Calculated properties

r2SCAN predicts that a neutral hydrogen interstitial in In3Ga3AlSb7 (space group Cm) (42-atom cell) has a largest atomic shift in the host crystal of 0.538 angstrom.
r2SCAN predicts that a neutral O interstitial in ZrMnZn4 (space group F-43m) (24-atom cell) has a largest atomic shift in the host crystal of 0.383 angstrom.
r2SCAN predicts that a neutral native potassium interstitial in Rb2K2OBr2 (space group I4/mmm) (35-atom cell) has a largest atomic shift in the host crystal of 0.490 angstrom.
PBEsol predicts that a neutral native oxygen interstitial in spinel Co3O4 (28-atom cell) has a largest atomic shift in the host crystal of 0.658 angstrom.
r2SCAN gives a neutral antimony-on-nitrogen antisite defect in Ga4NP2Sb (space group P3m1) (32-atom cell) a largest atomic shift in the host crystal of 0.483 angstrom.
r2SCAN predicts that a neutral native phosphorus interstitial in Y4P3Se (space group I4/mmm) (32-atom cell) has a largest atomic shift in the host crystal of 0.343 angstrom.
r2SCAN predicts that a neutral O interstitial in Sc6AsP2Sb3 (space group C2/m) (36-atom cell) has a largest atomic shift in the host crystal of 0.747 angstrom.
r2SCAN gives a neutral neon interstitial in YZn2Al2 (space group I4/mmm) (25-atom cell) a largest atomic shift in the host crystal of 0.699 angstrom.